Computed values

Crystal & Symmetry & Theory & Volume-specific absorption cross-section σ$_{abs}$/V of a small sphere in H₂O (400–700 nm) [μm²/μm³] & Volume-specific absorption cross-section σ$_{abs}$/V of a small sphere in H₂O (700–1350 nm) [μm²/μm³] \\
\hline
ScZrIrZn & F-43m & r²SCAN & 16 & 5.4 \\
Pd-Ga-Sn compound Pd$_{12}$GaSn$_3$ & P4/mmm, No. 123 & r²SCAN & 13 & 2.6 \\
NaCl-type GeTh & - & r²SCAN & 14 & 6.3 \\
Ca2PdAuAs2 & P-6m2 & r²SCAN & 17 & 9.0 \\
La-Ag-Al compound La$_8$Ag$_2$Al & C2/m, No. 12 & r²SCAN & 18 & 4.0 \\
Y4RhZn3 & P4/mmm & r²SCAN & 19 & 7.4 \\
Ti3NbIr2 & Cmmm & r²SCAN & 11 & 2.6 \\
ordered Ba$_{0.75}$Sr$_{0.25}$Ag & Pmm2, No. 25 & r²SCAN & 40 & 8.3 \\
TaRhSi & Pnma & r²SCAN & 12 & 3.0 \\
lanthanum niobium silicide (LaNbSi$_3$) & P6$_3$/mmc, No. 194 & r²SCAN & 9.5 & 4.6 \\
hafnium zinc carbide (Hf$_4$ZnC$_2$) & Cmcm, No. 63 & r²SCAN & 17 & 7.1 \\
Ca-La-Ga compound CaLa$_5$Ga$_3$ & P6$_3$/mcm, No. 193 & r²SCAN & 16 & 4.3 \\
YRhIr2B & P4/mmm & r²SCAN & 10 & 4.5 \\
In-Ga compound InGa$_5$ & P4/mmm, No. 123 & r²SCAN & 2.0 & 0.69 \\
ZrVIr & Imma & r²SCAN & 10 & 3.7 \\
Pd-Ag-Au compound Pd$_4$AgAu$_3$ & P2/m, No. 10 & r²SCAN & 19 & 4.5 \\
Rh-Bi compound RhBi$_3$ & Pnma, No. 62 & r²SCAN+rVV10 & 11 & 4.1 \\
lead bismuth telluride (Pb$_2$Bi$_2$Te$_5$) & P$\bar{3}$m1, No. 164 & r²SCAN+rVV10 & 9.0 & 3.1 \\
Y-Rh-Ir compound Y$_3$Rh$_2$Ir & P4/mmm, No. 123 & r²SCAN & 24 & 5.2 \\
Mg-Pd-Ag compound Mg$_6$PdAg$_2$ & P$\bar{3}$m1, No. 164 & r²SCAN & 13 & 4.1 \\
lanthanum platinum silicide (LaPtSi$_3$) & I4mm, No. 107 & r²SCAN & 11 & 5.1 \\
ErRh₂Ge₂ & I4/mmm & r²SCAN & 20 & 5.3 \\
Ge$_2$Ni$_8$Sb & C2/m, No. 12 & r²SCAN & 21 & 5.7 \\
La-Bi compound La$_7$Bi & Fm$\bar{3}$m, No. 225 & r²SCAN & 18 & 3.1 \\